Cs5Sb2Br12 [C2/m] by r2SCAN+rVV10 => minimum Sb–Br interatomic distance 2.69 Å, minimum Cs–Br interatomic distance 3.55 Å
ZnWO4 [P21/c] by r²SCAN => minimum W–O interatomic distance 1.86 Å, minimum Zn–O interatomic distance 2.01 Å
Mg2Au3Ga [P-3m1] by r²SCAN => minimum Au–Ga interatomic distance 2.79 Å, minimum Mg–Au interatomic distance 2.79 Å
NbON [C2/m] by r²SCAN => minimum Nb–N interatomic distance 1.88 Å, minimum Nb–O interatomic distance 1.89 Å